First-principles data

- orthorhombic In3Ni2Tm (space group Imm2): r²SCAN D_calc 9.25 g/cm3, energy relative to competing phases 162 meV per atom, electronic DOS g(EF) 0.37 per eV per atom
- rhombohedral AuLuO2 (space group R-3m): r²SCAN D_calc 10.74 g/cm3, crystal binding energy relative to isolated atoms 5.78 eV per atom
- cubic F2Hg3 (space group Pa-3): r²SCAN+D4 D_calc 9.43 g/cm3, energy relative to competing phases 158 meV per atom
- half-Heusler BiLiMg: r²SCAN D_calc 5.13 g/cm3, energy relative to competing phases -80 meV per atom, crystal binding energy relative to isolated atoms 2.40 eV per atom
- antifluorite Rb2Te (space group Fm-3m): GGA-PBE D_calc 3.12 g/cm3, crystal binding energy relative to isolated atoms 2.33 eV per atom; vs lab value: Rb2Te (phase not stated): density = 3.62 g/cm³ (pycnometric)
- tetragonal F5K2Ni (space group P4/mmm): r²SCAN+U D_calc 3.00 g/cm3, energy relative to competing phases 1 meV per atom
- triclinic H5O10P3 (space group P1): r²SCAN+rVV10 D_calc 2.40 g/cm3, crystal binding energy relative to isolated atoms 4.60 eV per atom
- Li2NiCoO4 (space group P2/m): r²SCAN D_calc 4.99 g/cm3, energy relative to competing phases 2 meV per atom, crystal binding energy relative to isolated atoms 4.64 eV per atom, electronic DOS g(EF) 0.07 per eV per atom
- NiO (space group Fm-3m): r²SCAN+U D_calc 6.78 g/cm3, energy relative to competing phases -140 meV per atom; vs lab value: density = 6.898 g/cm³ (bunsenite)
- orthorhombic CaF6Ge2 (space group Pnnm): GGA-PBE D_calc 2.21 g/cm3, energy relative to competing phases -27 meV per atom, crystal binding energy relative to isolated atoms 4.54 eV per atom
- trigonal F6NiPd2 (space group P312): r²SCAN+U D_calc 5.56 g/cm3, energy relative to competing phases 27 meV per atom
- hollandite KMo4O8 (space group I4/m): r²SCAN D_calc 6.26 g/cm3, energy relative to competing phases 67 meV per atom, crystal binding energy relative to isolated atoms 5.58 eV per atom, electronic DOS g(EF) 0.38 per eV per atom